Computed values

| Compound | Space group | System | Theory | Result |
|---|---|---|---|---|
| Cu₂PbO₂ | C2/c | - | r2SCAN+rVV10 | heat of formation -0.81 eV per atom |
| ordered Sc₀.₅Al₀.₅N | R3̄m | ε = -2.4% along [112̄0], all other strain components zero | r2SCAN | total energy per atom referenced to zero strain 9.366 meV/atom; uniaxial normal stress (compression negative) -12.63 GPa |
| Heusler MnCo₂Sn | - | - | SevenNet-l3i5 (machine-learned potential) | min. optical phonon freq. at Γ (imag. as negative) 117.0 1/cm |
| ZrPdNiGe | F4̄3m | - | PBEsol | volume 15.1 Å^3/atom |